Calculated properties

When an O atom (bonded to 1 In, 2 Ga and 1 Zn; 3.65 Å from the defect) at an O vacancy holding one H (charge -1; as H on metal; the missing O was bonded to 1 In, 1 Ga and 2 Zn; nearest metals Ga at 1.7 Å, Zn at 2.0 Å, Zn at 2.4 Å, In at 3.1 Å and Ga at 3.2 Å) in InGaZnO4 with an amorphous structure is calculated with DFT (r2SCAN) (remark: not checked against measurements; a learned potential made the glass; it may ionize in a larger cell; metals trap two of the electrons, and in HSE06 such forms are almost never as stable as charge +1; without the cell's charged background, about 0.2 eV higher per unit of positive charge; with the core hole its sign may differ), the initial-state ΔBE(O 1s) vs. the O mean in the defect-free film is 0.34 eV and the initial-state O 1s core-level binding energy shift relative to the same atom in the defect-free structure is 0.02 eV.

When a surface Ni atom (bonded to 6 Al and 4 Ni, and to Si of the adsorbate; 0.1 Å below the adsorbate-free surface's top heavy atom) beside reacted Si2Cl6 (split into Cl5Si2 (on Ni) and Cl (on Al and Ni)) on clean NiAl(110) slab (θ = 1.08 nm⁻²) is calculated with r²SCAN+rVV10 (remark: other products may be lower), the minimum bond distance r_min(Ni–Al) is 2.43 Å, the Ni-Al bond length (max) is 2.51 Å, the shortest Ni-Ni bond distance is 2.81 Å, the maximum bond distance r_max(Ni–Ni) is 2.95 Å and the nickel–silicon bond distance to the adsorbate is 2.18 Å.

We ran r²SCAN+rVV10 with HSE06 band edges on H replacing S (HS) in 3R-MoS2 (space group R3m) (3a site, CN = 3 (Mo), d_avg = 2.40 Å) (remark: this method missed its lab check on levels) and found that its ZPL for capture of a valence-band hole (initial charge state -1) is 0.81 eV, its relaxation energy E_rel (hole capture, initial charge -1) is 0.07 eV and its photoluminescence linewidth at room temperature for recombination of a valence-band hole with the defect in charge state -1 is 0.14 eV.

When the surface reaction SiF(ads) → F(ads) + Si(ads) on Rh(211) is calculated with harmonic transition-state theory on optB88-vdW//rev-vdW-DF2 (remark: the same calculation in rev-vdW-DF2 missed its lab check on barriers), the log10 of the forward rate constant in s⁻¹ at 200 °C is -5.2, the log10 of the forward rate constant in s⁻¹ at 300 °C is -2.0, the log10 of the forward rate constant in s⁻¹ at 400 °C is 0.3 and the base-10 logarithm of the per-site reverse rate constant in s⁻¹ at 300 °C and unit coverages is 6.6.

We ran r²SCAN+rVV10 on bis(tert-butylimido)bis(dimethylamido)molybdenum adsorbed on a full inhibitor layer of ethanol (bound by EtOH → C2H5O* + ½ H2; 6.7 per nm²), less one molecule per cell, on W(110) (clean surface) (1.48 nm² supercell) (remark: not checked against measurements; the reference layer relaxed to a lower form) and found that its adsorption energy of the intact molecule, negative when bound is -0.86 eV.

We ran r²SCAN+rVV10 on O2 adsorbate on chlorinated P2_1/c HfO2(-111), 2.3 terminal and 6.9 bridging Cl nm⁻² (associative (non-dissociative) adsorption at 0.76 nm⁻²) and found that its surface distortion energy is 0.00 eV, its adsorbate deformation energy is 0.00 eV, its adsorbate-surface interaction energy relative to the deformed fragments is -0.13 eV, its nonlocal vdW term of the adsorption energy is -0.09 eV, its zero-point vibrational energy difference upon adsorption is 0.01 eV and its maximum adsorbate vibrational wavenumber (harmonic approximation) is 1624 cm^-1.

We ran r²SCAN+rVV10 on CaTiO3 crystallized in a perovskite lattice ((110) film clamped to the lattice of SrRuO3, space group Pna21, pseudocubic axes a ≤ b) (remark: not checked against measurements) and found that its lattice parameter along the a axis is 3.816 Å, its unit-cell edge length b is 3.816 Å, its c lattice parameter is 3.910 Å, its cell volume per formula unit is 56.87 Å^3, its average inter-octahedral bond angle at the shared anions is 154.0 deg and its largest departure of a unit-cell angle from 90° is 2.8 deg.

We ran ωB97M-V//ωB97X-D3(BJ) on the gas-phase dissociative ionization e⁻ + GaMe3(NH3) → GaMe2(NH3)⁺ + CH3 + 2 e⁻ (remark: not checked against measurements) and found that its thermodynamic threshold energy at 0 K is 8.23 eV.